Calculations on a surface Ru atom (bonded to 6 Al and 4 Ru, and to C and O of the adsorbate; 0.1 Å above the adsorbate-free surface's top heavy atom; one of 3 alike) beside intact adsorbed W(CO)6 on bare (110) face of RuAl (1.00 nm⁻² coverage) with RPBE ΔSCF on r2SCAN+rVV10 geometries (remark: its lab check passed, but had no case like this; at best metastable, as a reacted form is lower) yield a core-level Ru 3d5/2 binding-energy shift (relative to the substrate's own line) of 0.29 eV.